crystal	symmetry	system	functional	remark	result
TlGa3Al2P6 (thallium gallium aluminum phosphide)	P3m1	-	HSE06 hybrid DFT	-	ΔE_f -0.4 eV atom⁻¹
In2Al2N3As	Pm	-	PET-MAD-S 1.6 (machine-learned potential)	without LO-TO splitting	maximum zone-center phonon frequency (no LO-TO splitting) 643 1/cm
Mo-Pt-Ni compound MoPtNi2	Pmm2	-	HSE12s	-	D(E) averaged from about 0.2 eV below to about 0.2 eV above E_F 0.435 states/eV per atom; mean Fermi velocity ⟨v_F⟩ 5.595 10⁵ m/s
Zr-Au-In compound ZrAuIn	P6_3mc	-	HSE06 hybrid DFT	without LO-TO splitting	maximum zone-center phonon frequency (no LO-TO splitting) 187 1/cm
CaBi2SnO6 (calcium bismuth tin oxide)	R3	[11-20] axis strained uniaxially by -0.5%	r2SCAN+D3(BJ)-ATM	-	⟨ε_∞⟩ 5.037; isotropically averaged refractive index n(λ → ∞) 2.244
Mg3ZnO4 (magnesium zinc oxide)	Pm-3m	P = 10 GPa	r2SCAN meta-GGA	-	length of lattice vector a 4.147 angstrom; ρ 4.708 g cm⁻³; mean nearest-neighbour distance 2.074 angstrom; d_min(Mg–first shell) 2.074 angstrom; longest center-to-vertex distance in the Mg coordination polyhedron 2.074 angstrom; relative volume change -4.958 %
AgCuAl2O4 (silver copper aluminum oxide)	P-6m2	-3.6% biaxial strain parallel to (0001)	r2SCAN meta-GGA	-	lowest ω_opt(Γ) (< 0 if imaginary) 63.24 1/cm; ⟨ε_∞⟩ 5.512; isotropically averaged refractive index n(λ → ∞) 2.348; birefringence n_∥ − n_⊥ relative to the optic axis -0.229
K2Na2SeTe	P4mm	-	r2SCAN meta-GGA	doubtful	harmonic mean of the directional hole effective masses 0.878 m0